Simulation summary

LAK on r2SCAN geometries gives a Zn atom (bonded to 4 O; 3.95 Å from the defect) at an O vacancy holding one H (charge -1; as H on metal; the missing O was bonded to 2 In and 1 Ga; nearest metals Zn at 1.7 Å, In at 2.0 Å, In at 2.5 Å, Zn at 3.0 Å and Ga at 3.5 Å) in amorphous InGaZnO4 (cooled at 270 K/ps) (remark: such values missed their lab check; a learned potential made the glass; it may ionize in a larger cell; metals trap two of the electrons, and in HSE06 such forms are almost never as stable as charge +1) a quadrupole coupling C_Q of ⁶⁷Zn of 28.2 MHz.
DD-RSH-CAM predicts that Sr on C's site in C in Fd-3m (remark: this charge state isn't settled) has a distance from the Sr atom to its nearest neighbour, C (charge +2) of 2.03 Å, a displacement of the Sr atom from the lattice site (charge +2) of 0.08 Å, a distance from the Sr atom to its nearest neighbour, C (charge +1) of 2.00 Å, a displacement of the Sr atom from the lattice site (charge +1) of 0.12 Å, a distance from the Sr atom to its nearest neighbour, C (charge 0) of 1.96 Å and a displacement of the Sr atom from the lattice site (charge 0) of 0.25 Å.
r2SCAN gives the H–C complex (H_i–C_Si) in low quartz (silicon dioxide) (charge -1, C1 symmetry, atom: the defect's H, with 1 C as neighbours) an on-site force constant (stiffest axis, with all other atoms held) of 30.6 eV/Å², an on-site force constant (middle axis, with all other atoms held) of 7.57 eV/Å², an on-site force constant (softest axis, with all other atoms held) of 7.02 eV/Å² and a harmonic zero-point energy with H less that with D of 100 meV.
r2SCAN+rVV10 predicts that Sc-doped polar orthorhombic ZrO2 (Pca2₁) with Sc on 6.25% of cation sites and charge-compensating vacancies on 1.56% of O sites (clamped to the polar phase's (111) plane at -1% biaxial strain, in its own lowest orientation, one quasi-random Zr30Sc2O63 cell) (remark: not checked against measurements) has an energy relative to the polar Pca21 film of -0.6 meV per formula unit.
LAK ΔSCF on r2SCAN geometries predicts that an O atom (neighbours Ga at 1.83 Å (which has 4 O), Zn at 1.93 Å (3 O), In at 2.16 Å (6 O); 3.09 Å from the defect) at an O vacancy holding one H (charge -1; as H on metal; the missing O was bonded to 2 In, 1 Ga and 1 Zn; nearest metals Zn at 1.9 Å, In at 2.0 Å, In at 2.5 Å, Ga at 2.6 Å and Zn at 3.2 Å) in amorphous InGaZnO_x (In/Ga/Zn molar ratio 2/1/2) (remark: not checked against measurements; a learned potential made the glass; metals trap two of the electrons, and in HSE06 such forms are almost never as stable as charge +1; without the cell's charged background, about 0.2 eV higher per unit of positive charge) has a core-level O 1s binding-energy shift (relative to its element's mean in the defect-free film) of 0.08 eV.
HSE06-D3(BJ)//r2SCAN+rVV10 with a ωB97M-V cluster correction gives the reaction H(g) + H* → H2(g) (abstraction by a radical) at a surface Ge atom next to Si on H-covered Si(001)-2×1 (2.36 nm² cell) (remark: not checked against measurements) a reaction energy (from the separated reactants to the separated products) of -1.41 eV, a reaction energy (from the separated reactants to the adsorbed products, before desorption) of -1.45 eV and a desorption energy of the gaseous product of 0.03 eV.
r2SCAN predicts that Cl on O's site in amorphous In-Ga-Zn oxide (In:Ga:Zn = 1:3:6) (charge -1, as a chloride ion, with two electrons trapped near it, with Cl bonded to Zn at 2.28 Å, Zn at 2.56 Å, Zn at 2.63 Å, Zn at 2.71 Å) (remark: a learned potential made the glass; in a larger cell the conduction band may take its electrons) has a highest harmonic wavenumber of the defect's atoms, with the host held of 241 cm-1 and a Bader charge of that Cl of -0.66 e.
DD-PBE0 on r2SCAN geometries gives an extra Al atom in low-density amorphous SiO2 (charge +1, mean over cells) (remark: not checked against measurements; the glass is a bond-switching model; an electronic state is unsure) a barrier to migrate 10 Å from its lowest site of 2.61 eV.
r2SCAN gives interstitial N at the Σ5 (210)[001] symmetric tilt grain boundary in L12 Al3Sc (2.68 solute atoms per nm²) a shortest N-Al distance of 1.93 Å, a shortest N-Sc distance of 2.12 Å and an expansion normal to the boundary, relative to the clean one of 0.12 Å.
ωB97M-V/SMD//B3LYP-D4 predicts that the second intermediate in the aqueous cleavage of the Si-N bond of Si(NH2)2F-NHSiH3 (a cluster model of silicon nitride) by F⁻ (3 further explicit waters, etchant at 1 mol/L, associative path; at this point: adduct) has a Si-N Wiberg bond order (bond to the leaving group) of 0.75, an intrinsic atomic orbital charge on the central Si of 1.80 e, an intrinsic atomic orbital charge on the leaving N of -1.18 e and a Si-O Wiberg bond order (new bond) of 0.72.
PBE0-D3(BJ)/SMD//B3LYP-D4 predicts that the cleavage of the Si–N bond of the silicon nitride cluster model Si(NHSiH3)2F-NHSiH3 by H2SO4 in aqueous solution (3 further explicit waters, etchant at 1 mol/L, its parts already together, a second alternative to the lowest path found, associative path) (remark: this method missed its lab check; rough, as a constrained structure stands in for a saddle; ωB97M-V's Si-N barriers are far below those from measured etch rates) has a Gibbs energy barrier at 25 °C (largest rise from the reactants or any minimum reached first) of 37.3 kJ/mol.
HSE06 gives Ga in an interstitial position in silicon (in its lowest form at each charge) an isotropic principal value of the elastic dipole (positive if it expands the crystal) (charge +1, Fermi level at the valence band top) of 9.1 eV.